Simulation summary

formula & system & method & remark & E$_{a}$,des of the gaseous product at 250 °C (Arrhenius) [eV] & base-10 logarithm of the product desorption rate constant in s⁻¹ at 250 °C \\
\hline
amorphous SiO2 with 4.1 OH per nm² & reaction [C4H9O3P]H* + Hf(MeCp)2Me(OMe) → [C4H9O3P]Hf(MeCp)2(OMe)* + CH4 (Hf(MeCp)2Me(OMe) = methoxo(methyl)bis(methylcyclopentadienyl)hafnium) at a full inhibitor layer of butylphosphonic acid (bound by BuPO3H2 + OH* → PC4H10O3* + H2O; 3.4 per nm²), 1.45 nm² cell, gas at 10 Pa & transition-state theory on ωB97M-V//r2SCAN+rVV10 & not checked against measurements; a spectator ligand has slipped on or left its metal; one patch of a glass that a learned potential made; the separated products may be too high; the slab has a lower form; with estimated vibrations & 0.87 & 6.2 \\
amorphous HfO2 with 6.7 OH per nm² & reaction O-H* + Ru(EtCp)(dmpd) → O-Ru(EtCp)* + Hdmpd (Ru(EtCp)(dmpd) = (2,4-dimethylpentadienyl)(ethylcyclopentadienyl)ruthenium), 1.19 nm² cell, gas at 10 Pa & transition-state theory on optB88-vdW//r2SCAN+rVV10 & not checked against measurements; one patch of a glass that a learned potential made & 1.15 & 9.0 \\
amorphous Si3N4 with 4.3 F and 4.3 NH per nm² & reaction N-H* + HfCp(NMe2)3 → N-Hf(C5H5)(NMe2)2* + HNMe2 (HfCp(NMe2)3 = (cyclopentadienyl)tris(dimethylamido)hafnium), 1.16 nm² cell, gas at 10 Pa & transition-state theory on ωB97M-V//r2SCAN+rVV10 & not checked against measurements; its edge-sharing tetrahedra may be unusually reactive; one patch of a glass that a learned potential made; other bonds change too; the slab has a lower form & 0.85 & 11.6 \\
amorphous TiO$_{2}$ film surface with an areal OH density of 4.1/nm² & reaction O-H* + HfCp(OMe)3 → O-Hf(C5H5)(OMe)2* + MeOH (HfCp(OMe)3 = (cyclopentadienyl)trimethoxohafnium), 1.46 nm² supercell, gas pressure 10 Pa & transition-state theory on optB88-vdW//r2SCAN+rVV10 & not checked against measurements; one patch of a glass that a learned potential made; with estimated vibrations & 1.24 & 6.5 \\
amorphous Al2O3 with 7.2 OH per nm² & reaction C3H7Cl2Si* + H2 → C3H8Cl2Si + H* at a full inhibitor layer of trichloro(propyl)silane (bound by Si(nPr)Cl3 + H* → SiC3H7Cl2* + HCl; 2.7 per nm²), 1.11 nm² cell, gas at 10 Pa & transition-state theory on HSE06-D3(BJ)//r2SCAN+rVV10 & r2SCAN+rVV10 missed its lab check on layers' densities and losses; one patch of a glass that a learned potential made; other bonds change too; the slab has a lower form & 0.90 & 9.7 \\